Calculated properties

According to r2SCAN+rVV10, Cu3SiTe4 (space group I-42m) has a calculated density of 5.99 g/cm^3, a formation energy with respect to competing phases of -9 meV/atom, an E_coh of 3.52 eV atom⁻¹ and an electronic DOS g(EF) of 0.48 per eV per atom.
According to r2SCAN+U, orthorhombic K2MnO4 (space group Pnma) has a calculated density of 2.86 g/cm^3 and a formation energy with respect to competing phases of -5 meV/atom. In the lab, it shows a density of 2.8 g/cm³ (296 K).
According to r2SCAN+rVV10, Li3Zn (space group Fm-3m) has a calculated density of 2.21 g/cm^3, a formation energy with respect to competing phases of 35 meV/atom, an E_coh of 1.70 eV atom⁻¹ and an electronic DOS g(EF) of 0.43 per eV per atom.
According to PBEsol, cubic Sc3SnB (space group Pm-3m) has a calculated density of 4.50 g/cm^3, a formation energy with respect to competing phases of 26 meV/atom and an electronic DOS g(EF) of 0.29 per eV per atom.
At the vdW-DF3-opt2 level, SrBi2Te4 (space group R-3m) shows a calculated density of 6.81 g/cm^3 and a formation energy with respect to competing phases of 37 meV/atom.
At the r2SCAN level, monoclinic SrSn(PO4)2 (space group C2/c) shows a calculated density of 4.10 g/cm^3, a formation energy with respect to competing phases of -13 meV/atom and an E_coh of 5.46 eV atom⁻¹. Experimentally, it has a density of 4.146 g/cm³ (single crystal, 298 K, X-ray density, single-crystal X-ray diffraction).
According to r2SCAN, tetragonal Ta4FeGa (space group P4/mcc) has a calculated density of 14.38 g/cm^3, a formation energy with respect to competing phases of 23 meV/atom, an E_coh of 6.68 eV atom⁻¹ and an electronic DOS g(EF) of 0.62 per eV per atom.
At the r2SCAN level, orthorhombic CaNiIn2 (space group Cmcm) shows a calculated density of 6.49 g/cm^3, a formation energy with respect to competing phases of 4 meV/atom, an E_coh of 3.32 eV atom⁻¹ and an electronic DOS g(EF) of 0.46 per eV per atom.